In₃Al₃As₂Sb₄ (space group #156), V_Al⁰ center (site 2 of 3), 48-atom cell | HSE06 | calculated energy gap between occupied and unoccupied states: 0.000 eV
CdHgSSe (space group #160), (112̄0)-oriented surface, 6.3 Å film | HSEsol | calculated min. direct gap: 2.059 eV
WSiC2 (space group P3m1) | r2SCAN | lattice constant a: 3.103 Å | unit cell dimension c: 5.592 Å | density: 8.403 g cm⁻³ | average nearest-neighbor distance: 1.934 Å | mean Si–neighbor distance (4 nearest neighbors): 1.896 Å
InAlTe3 (space group Cm) | PBE+D3(BJ) | average spacing between adjacent layers: 9.866 Å